Calculated properties

DD-RSH-CAM predicts that a V_Se center in SnGa₄Sb₂Se (I4̄2m, tetragonal) has an E(0/-2) - E_VBM of 0.50 eV and an E_CBM - E(0/-2) of 0.24 eV.
r²SCAN+U gives rhombohedral CrLaO₃ (112̄0) (terminated by 2 O over O, from the bulk band edges) an E_vac − E_VBM of 5.5 eV.
r²SCAN+rVV10 with HSE06 band edges predicts that Pb on Tl's site in Tl2SiS3 (P-1) (site 2i at 0.31 0.26 0.61) has a ZPL (h⁺ capture at q = 0) of 2.18 eV, a structural relaxation energy after a defect of charge 0 captures a hole of 0.49 eV, an average phonon energy for hole capture in charge state 0 of 19 meV, a lower limit of the Huang-Rhys parameter for hole capture at q = 0 of 25.4, a ΔEb (classical, nonradiative hole capture, q = 0) of 1.47 eV and a peak emission energy Eem for hole capture at charge 0 (if radiative) of 1.69 eV.
r²SCAN with HSE06 band edges gives a V_Sc center in Sc₃YSe₆ (P2₁/m, monoclinic) (site 2e at 0.17 0.25 0.6, in the growth that favours it most) (remark: further charges may be stable) an E_form at the VBM (q = +1) of 1.62 eV, an E_form at the VBM (q = -1) of 2.10 eV, an E_form at the VBM (q = -2) of 2.24 eV and an E_form at the VBM (q = -3) of 2.58 eV.